Simulation summary

formula  system  method  remark  surface stress fxx (x along the 5.18 Å cell edge, tensile > 0) [N/m]  tension-positive surface stress at right angles to the cell's 5.18 Å side [N/m]  abs. shear surface stress (along the 5.18 Å cell axis) [N/m]
m-HfO2 (-101) slab in vacuum (P21/c, 16 cation layers)  without adsorbed species  r2SCAN+rVV10  not checked against measurements  -2.21  5.53  0.01